| Compound | Symmetry | Functional | Result |
|---|---|---|---|
| Sm3GaC | Pm-3m, No. 221 | r²SCAN | ΔE_hull 17 meV per atom |
| BaNiRh2 | R-3m, No. 166 | r²SCAN | ΔE_hull 58 meV per atom |
| Y3GeN | Cmcm, No. 63 | r²SCAN | ΔE_hull 81 meV per atom; atomization energy per atom 5.40 eV/atom; DOS at the Fermi level 0.54 per eV per atom; bare linear specific-heat coefficient γb 6.35 mJ/(mol K²) |
| BaLa3Ti4O12 | P1, No. 1 | r2SCAN+U | ΔE_hull 6 meV per atom; density 6.15 g/cm3 |
| ZrTi2Mn9 | C2/m, No. 12 | r²SCAN | ΔE_hull 68 meV per atom |
| Na4ScNp3N8 | C2/m, No. 12 | r²SCAN | ΔE_hull 8 meV per atom |
| CdIn5Ga4 | P4/mmm, No. 123 | r²SCAN | ΔE_hull 98 meV per atom |
| MgIn5Ga | P4/mmm | r²SCAN | ΔE_hull 67 meV per atom |
| Ba2MoF8 | C2/m, No. 12 | r2SCAN+U | ΔE_hull 34 meV per atom |
| Sr3Ti2TaO9 | P-3m1, No. 164 | r2SCAN+U | ΔE_hull 2 meV per atom |
| Sm2Co5Ga2 | R-3m, No. 166 | r²SCAN | ΔE_hull 105 meV per atom |
| PuAl3 | R-3m, No. 166 | r²SCAN | ΔE_hull 4 meV per atom |
| Mn(CO3)(O2) | P1 | r2SCAN+U+rVV10 | ΔE_hull 194 meV per atom; density 2.87 g/cm3 |
| (O2)FeF6 | P-1, No. 2 | r2SCAN+rVV10 | ΔE_hull 0.0 meV per atom; atomization energy per atom 3.19 eV/atom; density 3.15 g/cm3 |
| V3PtC | R-3m | r²SCAN | ΔE_hull 65 meV per atom; atomization energy per atom 6.01 eV/atom; DOS at the Fermi level 0.35 per eV per atom; bare linear specific-heat coefficient γb 4.15 mJ/(mol K²); density 9.60 g/cm3; heat of formation with spin-orbit effects included -0.549 eV/atom |
| Ho6FeSb2 | P-62m, No. 189 | r2SCAN+rVV10 | ΔE_hull 11 meV per atom |
| Sc2HfZr6 | C2/m, No. 12 | r²SCAN | ΔE_hull 66 meV per atom |
| Ti2Mn3Fe | P6_3/mmc, No. 194 | r²SCAN | ΔE_hull 59 meV per atom |
| Sm5Ga3 | I4/mcm, No. 140 | r²SCAN | ΔE_hull 12 meV per atom |
| HfTi2Ge | Cmcm | r²SCAN | ΔE_hull 4 meV per atom |
| Sr5P3 | C2/m, No. 12 | r2SCAN+rVV10 | ΔE_hull 90 meV per atom |
| Ti5PdIn4 | P4/mmm, No. 123 | r²SCAN | ΔE_hull 14 meV per atom; DOS at the Fermi level 0.47 per eV per atom; bare linear specific-heat coefficient γb 11.0 mJ/(mol K²) |
| Mn2FeSn3 | Cmmm, No. 65 | r²SCAN | ΔE_hull 18 meV per atom; DOS at the Fermi level 0.38 per eV per atom; bare linear specific-heat coefficient γb 5.34 mJ/(mol K²); heat of formation with spin-orbit effects included -0.015 eV/atom |
| PbCrOsO6 | P312, No. 149 | r²SCAN | ΔE_hull 53 meV per atom |
| Y5Ru2O12 | C2/m, No. 12 | r²SCAN | ΔE_hull 0.0 meV per atom |
| Sr3AlGe2 | Pnma, No. 62 | r²SCAN | ΔE_hull 44 meV per atom; atomization energy per atom 3.38 eV/atom; DOS at the Fermi level 0.16 per eV per atom; bare linear specific-heat coefficient γb 2.22 mJ/(mol K²); density 3.96 g/cm3 |
| TiNb3C2As2 | P3m1, No. 156 | r²SCAN | ΔE_hull 6 meV per atom |
| Pd4AgSn | C2/m, No. 12 | r²SCAN | ΔE_hull 54 meV per atom |
| LiAcVN3 | Cmcm, No. 63 | r²SCAN | ΔE_hull 28 meV per atom |
| ordered Cu2Br0.5Cl2.5 | Pmmn, No. 59 | r2SCAN+U | ΔE_hull 28 meV per atom |
| AuIn5 | C2/m | r²SCAN | ΔE_hull 81 meV per atom |
| LiPb2NpTe4 | P2/m, No. 10 | r2SCAN+rVV10 | ΔE_hull 44 meV per atom |